First-principles data

DFT (PBEsol) run on Mo9Nb3S6AsSe17 [No. 157] finished: DOS near EF (about ±0.4 eV) = 0.344 states/eV per atom
r2SCAN meta-GGA run on SnSiGe2C [No. 8] finished: atomic volume = 19.3 Å³ per atom
r2SCAN meta-GGA run on LaSbP2 [Cm], (010) surface, 7.9 Å film (remark: doubtful: the cells may differ in a second way, such as a distortion that only some of them made, so their differences needn't come from the stated change) finished: surface energy γ = 0.81 J m⁻²
HSE06 hybrid DFT run on VCu2 [P6/mmm], (10-10) surface, 17.9 Å film (remark: doubtful) finished: vacuum work function = 5.06 eV
PBEsol+DMFT run on Al2VTi3C2 [No. 164], P_C defect (site 3 of 3), doped with 8.33% phosphorus finished: max. long-lived d moment (PM state) = 0.191 μ_B, instantaneous d-shell moment (maximum over sites) = 1.805 μ_B
r2SCAN+rVV10 run on V2Co2O7(1 1 0) [No. 12], 9.8 Å thick finished: IP = 6.50 eV
DFT (PBEsol) run on rhombohedral perovskite NbKO3, In_Nb defect, 1/7 substitution finished: energy of substitution = 7.83 eV
DFT (PBEsol) run on Ga5Ru6Ta(0 1 0) [No. 65], 12.8 Å thick finished: vacuum work function = 4.77 eV